Computed values

B3 TiC
functional: DFT (r2SCAN)
calculated lowest direct bandgap: 0.673 eV

SnSi4C5 [Cm]
functional: optB88-vdW
m<sub>h</sub>* (harmonic average over directions): 0.625 m0

ordered Si<sub>0.375</sub>Ge<sub>0.625</sub> [Pm], biaxially strained by -1% in the (010) plane
functional: Tersoff (force field)
strain energy per atom: 2.542 meV per atom
avg. in-plane stress (+ = tension): -1.912 GPa

CdI<sub>2</sub>, 2D slab, biaxial strain ε<sub>∥</sub> = +1.6%
functional: MS2
valence band maximum below the vacuum level: 6.67 eV

BaLa<sub>3</sub>As<sub>3</sub>S [P-6m2]
functional: DFT-PBEsol
remark: without LO-TO splitting
highest-frequency Γ mode without LO–TO splitting: 241 cm-1

ordered Sn<sub>0.125</sub>Ge<sub>0.25</sub>Si<sub>0.625</sub> [P3m1]
functional: GFN1-xTB (tight binding)
mean atomic volume: 23.5 Å^3/atom

In<sub>2</sub>AlAs<sub>2</sub>Sb [I-4m2]
functional: PW91
formation enthalpy: -0.26 eV atom⁻¹

Hg<sub>2</sub>BiCl [R3m]
functional: DFT-PBE
mean atomic volume: 38.3 Å^3/atom

ordered Sn<sub>0.5</sub>Ge<sub>0.5</sub>O [P4/nmm], biaxially strained by +0.8% in the (001) plane
functional: r2SCAN+rVV10
mean atomic volume: 15.6 Å^3/atom

BaCaTi2O6 [Pm]
functional: PW91
mean atomic volume: 12.6 Å^3/atom

Li<sub>2</sub>ZnTiH<sub>8</sub> [P-1], under uniaxial strain of +1.5% in the [001] direction
functional: PET-OMat-S (machine-learned potential)
remark: doubtful: it relaxed to a cell whose proportions differ from the given one's by over 8%
strain energy per atom: -0.006 meV per atom
uniaxial stress (+ tensile, − compressive): 0.079 GPa

ordered GaP<sub>0.25</sub>As<sub>0.75</sub> [Pm]
functional: PBEsol+D3
mean atomic volume: 22.0 Å^3/atom